Ti$_4$TaN$_5$ [I4/mmm] | r2SCAN meta-GGA | heat of formation -1.8 eV atom⁻¹
ErRu₂In [Fm3̄m] | r2SCAN meta-GGA | Er-site N$_d$(E$_F$) 0.40 per eV per Er atom
VBr$_3$ (vanadium(III) bromide) [C2/m], double counting: following, kelvin: 600 | PBEsol+DMFT at 600 K, paramagnetic | largest dynamically screened local magnetic moment along a single axis in the paramagnetic phase (DMFT) 2.1 Bohr magnetons | largest instantaneous local magnetic moment along one axis from DMFT 2.32 Bohr magnetons
As$_2$PoTe$_2$ [C2/m] | HSE06 hybrid DFT | theoretical smallest direct gap 0.66 eV
huntite-type gadolinium iron borate | r2SCAN+U | maximum local magnetic moment 6.90 Bohr magnetons | saturation magnetisation μ_0M_s 0.00 T | E(lowest non-FM order) − E(FM) -16 meV per magnetic atom
KUN$_2$ [R-3m] | r2SCAN meta-GGA | net magnetic moment μ 0.0 μB per atom
Ba$_2$PdO$_2$Cl$_2$ [I4/mmm] | HSE06 hybrid DFT | theoretical smallest direct gap 1.50 eV
PbYF$_5$ [P2$_1$/m] | r2SCAN+rVV10 | mass per unit volume 6.92 g/cc | energy relative to competing phases 53 meV per atom | E$_{coh}$ per atom 5.37 eV atom⁻¹
LiCuS [Cmme] | r2SCAN+rVV10 | net magnetic moment μ 0.0 μB per atom
LiLuZnAs$_2$ [P3m1] | r2SCAN meta-GGA | mass per unit volume 6.77 g/cc | E$_{coh}$ per atom 3.64 eV atom⁻¹
stibnite (antimony trisulfide) | HSEsol | net magnetic moment μ 0.0 μB per atom
CaGeF$_6$ [P-31c] | r2SCAN meta-GGA | mass per unit volume 3.40 g/cc | energy relative to competing phases -35 meV per atom | E$_{coh}$ per atom 4.70 eV atom⁻¹